{"formula": "interstitial C at the Σ3 (111)[1-10] symmetric tilt grain boundary in CsCl-type RuAl", "case": "most stable site, one solute atom per 0.62 nm²", "xc": "r2SCAN meta-GGA", "smallest C-Ru spacing around the C solute [Å]": 1.94, "smallest C-Al spacing around the C solute [Å]": 2.01, "Bader charge of the C solute [e]": -1.44, "site volume of the C solute from Voronoi tessellation [Å³]": 8.6}
{"formula": "C impurity at the (11-21) symmetric tilt boundary with [1-100] tilt axis in hexagonal close-packed Ru", "case": "energetically preferred site, 0.84 nm² of boundary area per solute atom", "xc": "r2SCAN meta-GGA", "smallest C-Ru spacing around the C solute [Å]": 1.92, "Bader charge of the C solute [e]": -0.86, "site volume of the C solute from Voronoi tessellation [Å³]": 8.5}
{"formula": "C solute at the Ru(0001)∥BLG coincidence-lattice interface", "case": "most stable site, one solute atom per 0.82 nm², matched at 13:16 surface cells, rotated by 13.9°, graphene strained by -1% and -1%", "xc": "r²SCAN+rVV10", "remark": "an idealized interface, with no sites tried inside the graphene", "smallest C-Ru spacing around the C solute [Å]": 1.94, "Bader charge of the C solute [e]": -0.85, "local magnetic moment of the C solute from Hirshfeld analysis [μ_B]": 0.00, "site volume of the C solute from Voronoi tessellation [Å³]": 8.1}
{"formula": "C solute at the CSL-matched Mo(110)‖Ru(0001) interface", "case": "most stable site, one solute atom per 1.05 nm², matched at 15:16 surface cells, rotated by 24.7°, Ru strained by 3% and 0.9%", "xc": "r2SCAN meta-GGA", "remark": "an idealized interface, with no sites tried inside the Ru", "smallest C-Ru spacing around the C solute [Å]": 1.97, "smallest C-Mo spacing around the C solute [Å]": 2.07, "Bader charge of the C solute [e]": -1.13, "site volume of the C solute from Voronoi tessellation [Å³]": 9.4}